## Tl2Ca2Te3 (R-3m)
r2SCAN+rVV10 results
computed minimum direct band gap: 1.78 eV

## La2Pd6Si (Immm)
r²SCAN results
E_form: -0.88 eV atom⁻¹